crystal, space group, system, theory, remark, electron affinity [eV], experiment
RuBa2O2Se2(111) surface, "C2/m, monoclinic", "O-terminated, with Se beneath, from the bulk band edges", r²SCAN, -, 3.04, -
K3AsS4(010) surface, "Pnma, orthorhombic", "K-terminated, with S beneath, from the bulk band edges", HSE06, -, 1.35, -
rock-salt SrO(110) surface, "Fm-3m, cubic", "terminated by a half layer of SrO, with SrO beneath, from the bulk band edges", HSE06, -, -0.17, SrO (Fm-3m): electron affinity = 1 eV
BiLaCaSrO6(010) surface, "Pc, monoclinic", "O-terminated, with O and LaO beneath, from the bulk band edges", HSE06, -, 3.13, -
In2CuAgTe2Se2(11-1) surface, "C2, monoclinic", "Ag-terminated, with Te beneath, from the bulk band edges", HSE06, -, 4.61, -
MgAg2SiTe4(101) surface, "I-42m, tetragonal", "terminated by a half layer of Mg, with Te beneath, from the bulk band edges", HSE06, -, 4.36, -
zinc-blende AlAs, F-43m, "(100) surface, ending in half a plane of Al over As, from the bulk band edges", r²SCAN, -, 3.71, "AlAs (zincblende, F-43m): electron affinity = 3.5 eV (298 K)"
NdFe3B4O12(10-11) surface, "R32, rhombohedral", "O-terminated, with O and B beneath, from the bulk band edges", r2SCAN+U, 4f levels left out, 4.29, -
ordered Mg0.4Cd0.2Zn0.4Se(010) surface, "Imm2, orthorhombic", "ZnSe-terminated, with MgSe beneath, from the bulk band edges", r2SCAN+rVV10, -, 4.26, -
IrAsS4(100) surface, "C2/m, monoclinic", "S-terminated, with S and IrAs beneath, from the bulk band edges", HSE06, -, 5.47, -
cubic Y2O3(111) surface, "Ia-3, cubic", "terminated by 3 O, with 3 O and 3 O beneath, from the bulk band edges", HSE06, -, 1.22, Y2O3 (Ia-3): electron affinity = 1.84 eV
ordered AlSb0.5As0.5(101) surface, "I-42d, tetragonal", "terminated by a half layer of Sb, with Al beneath, from the bulk band edges", r2SCAN+rVV10, -, 3.57, -
AlAg2BSe4(110) surface, "I-4, tetragonal", "Se-terminated, with AgB beneath, from the bulk band edges", HSE06, -, 3.77, -
GaScAg2Se4(110) surface, "I-4, tetragonal", "Se-terminated, with AgSc beneath, from the bulk band edges", HSE06, -, 4.81, -
Nd(HCO2)3, R3m, "(11-20) surface, ending in O over H, C and O, from the bulk band edges", HSE06, 4f levels left out, 1.71, -
AgTlS(001) surface, "Pnma, orthorhombic", "Ag-terminated, with S beneath, from the bulk band edges", r²SCAN, -, 3.27, -